DFT results

Calculations on electrons in the conduction band of chalcopyrite lithium gallium telluride (I4̄2d) with HSE06 + spin-orbit coupling yield a S at carrier concentration 1e+18 cm⁻³ and T = 900 K of -738 μV/K, a S at carrier concentration 1e+19 cm⁻³ and T = 900 K of -540 μV/K, a S at carrier concentration 1e+20 cm⁻³ and T = 900 K of -344 μV/K and a S at carrier concentration 1e+21 cm⁻³ and T = 900 K of -161 μV/K.